Calculated properties

We ran HSE06 with spin-orbit coupling where it matters, at 300 K on double perovskite Ba2InNbO6 and found that its electron density-of-states effective mass (HSE06) is 6.22 m_e. When LiNi2Ga (I4/mmm) is calculated with r²SCAN, the mean atomic volume is 11.1 Å3/atom. When Zr4N (Cmce) is calculated with r²SCAN, with faces that a learned potential relaxed and DFT didn't, the nanoparticle formation energy ΔEf at a size of 5 nm, using slab models relaxed only with a machine-learned interatomic potential is -0.500 eV atom⁻¹. We ran r²SCAN+U on Gd2TiO5 (Pnma) and found that its ρ is 6.59 g/cm3 and its energy above the lowest-energy combination of other phases is -25 meV atom⁻¹. When an interstitial cobalt atom in triclinic BiTaO4 is calculated with r²SCAN, against HSE06's band edges, the deepest defect energy level (above the VBM or below the CBM, whichever is closer) is 1.80 eV. We ran r²SCAN on CdSe (Fm-3m) and found that its net spin moment is 0.00 Bohr magnetons per atom. When BaSrGdBiO6 (P-1) is calculated with HSE, the calculated minimum direct band gap is 3.85 eV. When BaPdS2 (Cmcm) is calculated with r²SCANh, the calculated minimum direct band gap is 1.14 eV, the calculated band gap in the presence of spin-orbit coupling is 1.13 eV and the ρ is 4.95 g/cm3. When Zr2FeGe2 (C2/m) is calculated with r²SCAN, the maximum local magnetic moment is 2.23 Bohr magnetons, the saturation magnetisation μ_0M_s is 0.00 T, the Fermi-level spin polarization magnitude is 0.00 % and the min(E_non-FM) − EFM is -50 meV per magnetic atom. When CaNiAl4 (Cmcm) is calculated with r²SCAN, the net spin moment is 0.00 Bohr magnetons per atom. We ran r²SCAN on Co5Al3 (Cmmm) and found that its mean atomic volume is 11.4 Å3/atom. We ran HSE on CsLa3O5 (Pnma) and found that its calculated minimum direct band gap is 5.02 eV and its calculated band gap in the presence of spin-orbit coupling is 4.91 eV.